| formula | system | method | remark | quadrupole coupling C_Q of ¹⁷O [MHz] |
|---|---|---|---|---|
| low-density amorphous structure of InGaZnO4 at 5.24 grams per cubic centimetre | O atom (bonded to 1 In, 1 Ga and 1 Zn at 1.82 to 2.05 Å) (the lower in coupling of 2 such), non-defective cell, melt-quench realization 5 | LAK on r²SCAN geometries | such values missed their lab check; a learned potential made the glass; the sign means little, as η is near 1 | -3.91 |